tetragonal YBiO$_{4}$ (space group No. 141) / r2SCAN meta-GGA (remark: doubtful) / hole effective mass (harmonic mean over directions) 1.865 m_0
SrCaNCl (space group R3m), +3.6% biaxial strain in the (0001) plane, other dimensions held / PET-OMAD-S (machine-learned potential) / strain energy 21.52 meV/atom / mean in-plane normal stress in the tension-positive convention 4.407 GPa
CrAsS$_{4}$, isolated sheet, +1.5% biaxial strain in its plane / GGA-PBEsol (remark: not the ground state; doubtful: the k-mesh, or the interpolation on it, may be too coarse) / total magnetic moment per atom 0.48 μB/atom
antifluorite K2PtCl6 / HSE06@PBE / calculated band-gap energy 3.20 eV